Calculated properties

crystal & symmetry & case & functional & net magnetic moment μ [μB/atom] & expt. \\
\hline
lead iron niobium oxide (Pb$_2$FeNbO$_6$) & Pmm2, No. 25 & spins alternating (100) planes & PBEsol+U & 0.00 & - \\
L12 Ni3Fe & Pm-3m & - & BLYP & 1.16 & saturation moment per atom 1.2 μB (Cu3Au type, ordered, approximate) \\
CdCoO2 & Pmc21 & - & DFT (PBE) & 0.77 & - \\
manganese palladium platinum oxide (MnPdPt$_2$O$_6$) & Cmmm, No. 65 & - & PBE+U & 0.00 & - \\